DFT results

trigonal K<sub>2</sub>PdC<sub>2</sub> (P-3m1); PET-OMAD-S (machine-learned potential); stiffness matrix element C44: 5.32 GPa; Poisson's ratio (Voigt–Reuss–Hill average): 0.312
hexagonal Pd<sub>2</sub>Na (P6<sub>3</sub>/mmc); PET-MAD-S 1.6 (machine-learned potential); stiffness matrix element C44: 26.20 GPa; Poisson's ratio (Voigt–Reuss–Hill average): 0.316; longitudinal sound velocity v<sub>l</sub> (polycrystalline): 4.239 km/s; aggregate shear-wave velocity V<sub>S</sub>: 2.200 km/s; Debye temperature (elastic): 281.0 K